DFT results

When YAlSn (P-6m2) is calculated with PET-OMat-S (machine-learned potential), the wavenumber of the lowest-lying optical phonon at the Brillouin zone centre (negative if imaginary) is -71.40 cm⁻¹.